First-principles data

cubic Ca6SnO8 (Fm-3m) | HSE | computed least direct gap 4.94 eV | density 3.74 g/cm³ | energy above competing phases 3 meV/atom
trigonal Zr5Te6 (P-3m1) | r2SCAN+rVV10 | energy of formation -1.06 eV per atom
MnNi2 (C2/m), (001) surface, slab: large | r²SCAN | adsorption energy of C by r2SCAN 1.68 eV | adsorption energy of O by r2SCAN -0.46 eV | adsorption energy of C less that of O by r2SCAN 2.14 eV
CsNdTe2 (R-3m) | the free ion's multiplets | free f ion's effective moment at 300 K 3.7 μB